Compound & Case & Method & Lattice constant a [Å] & Cell length c [Å] & Average distance from the dopant site to its 4 nearest neighbors [Å] & Relative variation of the volume per atom [%] \\
\hline
CdGeP$_2$ chalcopyrite & Si replacing Ge, 1 out of 10 & DFT-HSE06 & 5.755 & 10.80 & 2.263 & -0.577 \\